Computed values

compound & symmetry & system & functional & result \\
\hline
ScRh4Cd3 & I4/mmm & - & r²SCAN & calculated bandgap energy 0.00 eV \\
spinel silver molybdate (110) & - & - & r²SCAN & surface energy per unit area 0.47 J/m2 \\
Zr3Te2S4 & P3m1 & - & r2SCAN+rVV10 & magnetic moment per atom 0.00 μ_B/atom \\
Sc$_3$SiSe$_2$ & Immm, no. 71 & - & r²SCAN & magnetic moment per atom 0.00 μ_B/atom \\
BiAlTeO6 & P312 & - & G₀W₀@r2SCAN (with r2SCAN's spin-orbit coupling added) & calculated minimum direct band gap (G0W0+SOC) 4.05 eV; calculated E$_g$,dir − E$_g$ (G0W0+SOC) 0.05 eV \\
MnTi15S32 & R-3m & - & r2SCANh & ρ 3.18 g/cc; ΔE vs. competing phases 31 meV atom⁻¹ \\
InNbTeO$_5$(TeO$_3$) & Pca2$_1$, no. 29 & neutral vacancy on the O sublattice (V$_\text{O}$) & r2SCAN+rVV10 & ΔM$_{tot}$ per vacancy 0.00 μB \\
K$_6$BaBr$_8$ & Fm$\bar{3}$m, no. 225 & - & r2SCAN+rVV10 & volume per atom 37.9 A^3/atom \\